MoTiNa2O6 (P4/mmm)
functional: revPBE
remark: doubtful: it includes the strain energy of another functional's geometry
formation energy from the elements: -2.17 eV per atom

ordered Ge0.5Sn0.5O2 (P21)
functional: GGA-PBE
formation energy from the elements: -1.45 eV per atom

TaHfSr2O6 (C2/m)
functional: GGA-PBEsol
formation energy from the elements: -3.23 eV per atom

In2Ga3PAs4 (R3m)
functional: SCAN
remark: doubtful: it includes the strain energy of another functional's geometry
formation energy from the elements: -0.34 eV per atom

ordered Cd3Sb1.5As0.5 (R-3m)
functional: SevenNet-l3i5 (machine-learned potential)
formation energy from the elements: 0.03 eV per atom

PdNiSi (Amm2)
functional: GGA-PBE
remark: doubtful: it includes the strain energy of another functional's geometry
formation energy from the elements: -0.55 eV per atom

HgPbSSe (R3m)
functional: GGA-PBEsol
remark: doubtful: it includes the strain energy of another functional's geometry
formation energy from the elements: -0.20 eV per atom

MoTi2HfSi4 (Pmmm)
functional: PET-OMAD-S (machine-learned potential)
formation energy from the elements: -0.46 eV per atom

Cd2Cu2N (P4/mmm)
functional: PET-OMat-S (machine-learned potential)
formation energy from the elements: 0.35 eV per atom

Sn2Au2AgIn (Immm)
functional: r²SCAN
formation energy from the elements: -0.06 eV per atom

Tl6AsSbO6 (Cm)
functional: r²SCAN+rVV10
remark: doubtful: it includes the strain energy of another functional's geometry
formation energy from the elements: -0.94 eV per atom

Co3Cu3Sn2 (R3m)
functional: GGA-PBEsol
formation energy from the elements: 0.10 eV per atom

BiAlMn2 (Pmn21)
functional: PET-OMat-S (machine-learned potential)
formation energy from the elements: 0.18 eV per atom

AlSrSiH (P3m1)
functional: rVV10
formation energy from the elements: -0.47 eV per atom

Chevrel-phase TlMo6S8
functional: PET-OMat-S (machine-learned potential)
formation energy from the elements: -0.68 eV per atom

Ti2CaBaO6 (P4/mmm)
functional: GGA-PBE
formation energy from the elements: -3.09 eV per atom

GaSc3YN5 (Cm)
functional: GGA-PBEsol
formation energy from the elements: -1.59 eV per atom

ordered W0.75Mo0.25Si2 (P2/m)
functional: GGA-PBEsol
formation energy from the elements: -0.49 eV per atom

ZrGe2SiO8 (Cmm2)
functional: r²SCAN
remark: doubtful: it includes the strain energy of another functional's geometry
formation energy from the elements: -2.42 eV per atom

In3PAsSb (P3m1)
functional: PET-OMAD-S (machine-learned potential)
formation energy from the elements: -0.12 eV per atom

Sn2CdMgO6 (R3)
functional: PBE+D3(BJ)
formation energy from the elements: -1.71 eV per atom

Ga2InYO6 (R3)
functional: GGA-PBE
formation energy from the elements: -2.15 eV per atom

MnCaB3O7 (Cmme)
functional: PBE+U
formation energy from the elements: -2.84 eV per atom

PdCo3 (P4/mmm)
functional: DFT-LDA
remark: doubtful: it includes the strain energy of another functional's geometry
formation energy from the elements: 0.08 eV per atom